First-principles data

a single Mo adatom on Cu(100) with Mg in a quarter of its top layer by transition-state theory on RPBE with r2SCAN+rVV10's prefactor (remark: not checked against measurements; the adatom is metastable, as it's lower once it enters or rearranges the surface; the added element's arrangement is assumed) → rate per path of hopping in the easiest direction (25 °C) 31000 s⁻¹, rate per path of hopping in the easiest direction (100 °C) 1.2e+06 s⁻¹, rate per path of hopping in the easiest direction (250 °C) 8.3e+07 s⁻¹, rate per path of hopping in the easiest direction (400 °C) 8.6e+08 s⁻¹
one Al adatom on pseudomorphic 2 ML Al/Ru(0001) by transition-state theory on RPBE with r2SCAN+rVV10's prefactor (remark: not checked against measurements; the adatom is metastable, as it's lower once it enters or rearranges the surface; the added element's arrangement is assumed) → rate per path of hopping in the easiest direction (25 °C) 1.7e+11 s⁻¹